DFT results

When the neutral Zr(Ti) defect in ordered Zr₀.₅Ti₁.₅C in P3̄m1 (36-atom supercell, referenced to the pure elements) is calculated with SevenNet-l3i5 (machine-learned potential), the formation energy E_f is 0.2 eV.